Simulation summary

* Cs2Cu2SnSe2S2 (space group Ima2, No. 46): r2SCAN+rVV10 crystallographic density Dx 5.06 g/cc, formation energy ΔEcp relative to the most competing phases 21 meV per atom, crystal binding energy relative to isolated atoms 3.58 eV atom⁻¹